[AM05] PdPtNi3 [Pm, monoclinic]: D(E) averaged from about 0.4 eV below to about 0.4 eV above E_F = 1.539 states/eV per atom, electron spin polarization in an energy window around E_F = -56.89 %, largest local spin magnetic moment μ_spin = 0.777 μ_B
[r2SCAN+D3(BJ)] Li2ReO3 [R-3c, rhombohedral], neutral Li interstitial (Li_i), 48-atom cell (remark: doubtful): D(E) averaged from about 0.4 eV below to about 0.4 eV above E_F = 0.137 states/eV per atom, electron spin polarization in an energy window around E_F = -60.49 %, total spin magnetic moment of the cell = 17 μ_B, largest local spin magnetic moment μ_spin = 1.681 μ_B